oxygen vacancy with 2 incorporated hydrogen atoms near the interface of amorphous La₂O₃ on amorphous SiO₂, d_int = 1.8 Å (in a-La₂O₃, from interface #1) by DFT (r2SCAN) (remark: one site in one model; the defect moves or rebonds away from this site; a lower structure may be missing; the passivant doesn't stay bonded at the defect; an unsure charge correction; its depth differs with its charge; not checked against measurements) -> binding energy relative to 2 separated H interstitials 5.5 Å deep in amorphous La₂O₃ (positive for binding), with the Fermi level at the a-La₂O₃ VBM -0.77 eV